Computed values

We ran rVV10 on C3IN [#11] and found that its calculated VBM–CBM gap is 2.79 eV.